DFT-LDA run on SbCl3 (P-31m) finished: V/N = 27 Å3/atom
M06-2X run on C11H20N2Te3 (P1) finished: calculated E_g = 4.2 eV
r2SCAN+D3(BJ) run on CuSn₃Zn₂O₆ (Cmm2) (remark: doubtful) finished: maximum site-projected spin moment = 0.605 μB
r2SCAN meta-GGA run on ScTaZn4 (P63mc) finished: V/N = 15 Å3/atom
TM run on BaCuCrAs₂ (I4̄m2), spins parallel finished: magnetization M = 0.6 μ_B/atom
PET-MAD-S 1.6 (machine-learned potential) run on Sr₂PdLiAs₂ (P6̄m2), +0.5% uniaxial strain along [010] finished: strain energy E_s = 0.107 meV/atom, uniaxial stress (tension positive) = 0.337 GPa
DFT-LDA run on ordered Ga₀.₇₅Al₀.₂₅P (Cm) finished: calculated E_g = 1.4 eV
WC run on HgGeH₆ (Fm3̄m) (remark: without LO-TO splitting) finished: top zone-centre optical mode = 1476 cm-1
DFT (PBEsol) run on Ta₈W (I4/mmm), +3.6% shear strain between [100] and [001] finished: DOS within ~0.2 eV of E_F = 1.193 states/eV per atom, strain energy E_s = 5.803 meV/atom, shear stress = 2.864 GPa
EAM (force field) run on FePt3Ni3 (R3m) finished: second-order elastic constant C44 = 53.34 GPa, Poisson's ratio (Voigt–Reuss–Hill average) = 0.363, longitudinal sound velocity v_l (polycrystalline) = 4.102 km s⁻¹, polycrystalline transverse sound velocity = 1.905 km s⁻¹, Debye temperature from elastic constants = 274.3 K
vdW-DF3-opt1 run on W2Ru5 (R-3m), +1.2% biaxial strain in the (0001) plane finished: DOS within ~0.2 eV of E_F = 1.150 states/eV per atom
DFT (PBEsol) run on Co5Ir (P4/mmm), -1.5% biaxial strain in the (001) plane, other dimensions held finished: DOS within ~0.2 eV of E_F = 1.267 states/eV per atom, spin polarization ratio near the Fermi energy = -37.19 %, maximum site-projected spin moment = 1.615 μB, ⟨σ_∥⟩ (tension positive) = -9.530 GPa